Simulation summary

GaNbO4 (P2/c, #13) by EV93 -> average electronic part of the relative permittivity 5.193, static refractive index n(0) averaged over directions 2.279
Ti4RhPd (P4/mmm, #123) by r²SCAN+D3(BJ)-ATM -> heat of formation -0.56 eV/atom
cubic elpasolite Cs2KInCl6 (1 1 0), 11.5 Å thin film by HSEsol+SOC -> valence band maximum below the vacuum level 7.58 eV
CaLaCo4 (F-43m, #216), neutral Co antisite on the Ca site, 24-atom cell, chemical potentials of the pure elements by r²SCAN+rVV10 -> E_f 0.20 eV
β1-K2UF6 by DFT-PBEsol -> magnetic moment 0.22 μB per atom
Li4Sr3Ge2N6 (C2/m), neutral Ge vacancy, 45-atom cell, from the pure elements by r²SCAN+D3(BJ)-ATM -> E_f 7.40 eV
ordered In0.5Ga0.5Bi (1 1 0) (C2/m, #12), 4.3 Å thin film by DFT-HSE06 -> computed band gap Eg 0.00 eV
TiIr2In (I4/mmm, #139) by DFT-HSE06 -> density of states within about 0.4 eV of the Fermi energy 0.225 states/eV per atom, G_Hill 112.0 GPa, Young's modulus E in the Hill approximation 290.4 GPa, C11 343.4 GPa, C12 172.9 GPa, C13 184.3 GPa